Calculated properties

## step in which adsorbed CHCHCHCHC and adsorbed O react to give adsorbed CCHCHCHC and adsorbed OH on Ir(211)
optB88-vdW//rev-vdW-DF2 results
remark: not checked against measurements
surface reaction energy ΔE, each adsorbate in its own cell: 0.08 eV

## monoclinic HfO2 in P21/c, Ti on Hf's site next to interstitial O, charge 0, on the O site with 3 Hf at 2.04 to 2.14 Å
DFT-r2SCAN results
remark: such values missed their lab check, which had only other elements; the frozen core may make Hf's shifts 10 to 20% too large
Hf 4f XPS binding energy shift from the pristine host (initial-state approximation, one atom 2.5 Å away from the defect center): 0.29 eV
Hf 4f XPS binding energy shift from the pristine host (initial-state approximation, one atom 2.6 Å away from the defect center): 0.13 eV
Hf 4f XPS binding energy shift from the pristine host (initial-state approximation, one atom 4.0 Å away from the defect center): 0.17 eV
Hf 4f XPS binding energy shift from the pristine host (initial-state approximation, one atom 4.1 Å away from the defect center): 0.04 eV

## amorphous Si₃N₄ with F and NH surface densities of 4.3 and 4.3 nm⁻², respectively, reaction MoF6 → MoF5* + F* (opening one of the surface's Si-N bonds), slab cell with a surface area of 1.16 nm²
HSE06-D3(BJ)//r2SCAN+rVV10 results
remark: not checked against measurements; its edge-sharing tetrahedra may be unusually reactive; one patch of a glass that a learned potential made; the slab has a lower form
reaction energy to the adsorbed products, relative to the separated reactants: -1.17 eV

## gas-phase abstraction MoH2Cp2 + NH2 → MoHCp2 + NH3
ωB97M-V//ωB97X-D3(BJ) results
Eckart tunneling correction factor for the highest transition state at 100 °C: 1
Eckart tunneling correction factor for the highest transition state at 200 °C: 1
Eckart tunneling correction factor for the highest transition state at 300 °C: 1
Eckart tunneling correction factor for the highest transition state at 400 °C: 1